First-principles data

Within PBE, Mo4Re (space group C2/m, monoclinic) (biaxial ε∥ = -0.5%, (001) plane) is found to have a DOS within ~0.2 eV of EF of 0.816 states/eV per atom.